Simulation summary

Task: estimate the r²SCAN on HSE06 geometries result for the platinum-sulfur pair (PtSi–SSi) in Si-I (charge -1, spin 1/2, about Cs symmetry, nucleus: Si with 1 Pt at 2.35 Å and 3 Si at 2.35 to 2.37 Å, 2.35 Å from the atom with the most spin, mean of 2 alike) (remark: this charge is never the stable one; the isotropic part lacks core polarization).
Answer: isotropic ²⁹Si hyperfine parameter A_iso -121 MHz and anisotropic part b of the silicon-29 hyperfine interaction (where A∥ = a + 2b) -13.5 MHz